Simulation summary

Within HSE06 on r2SCAN+rVV10 geometries, a free-standing (100) slab of polar orthorhombic (Pca21) ZrO2 with 6 cation layers (1 × 2 surface unit cell, both faces bare, polar direction [001]) (remark: this method missed its lab check; the k-mesh can miss a band edge) is found to have a depth of the bulk valence band maximum below the average of the two surface vacuum levels of 8.53 eV.
Within r2SCAN+rVV10, an unsupported 6-cation-layer HfO2 (010) slab cleaved from the monoclinic P21/c phase (clean film held at +1.5% biaxial lattice strain) (remark: not checked against measurements; the k-mesh can miss a band edge) is found to have an ionisation energy I (mean of top and bottom faces) of 8.19 eV, an E_vac − E_CBM averaged over both faces of 3.89 eV and a computed band gap (counting any surface states) of 4.30 eV.
a free-standing (001) slab of polar orthorhombic (Pca21) Hf0.5Zr0.5O2 with 4 cation layers (spontaneous polarization along c, Hf and Zr on alternating atomic planes, 1 × 2 lateral cell, positive face gains and negative face loses 1 O²⁻ per 53 Å²) was studied in r2SCAN+rVV10 (remark: the same calculation in HSE06 missed its lab check; it may have no barrier to the lower form; only metastable; the k-mesh can miss a band edge), where its ionization energy (IE) from the bulk VBM at the face with positive polarization charge equals 8.43 eV and its ionisation energy I from bulk Ev at the surface with negative bound charge equals 7.70 eV.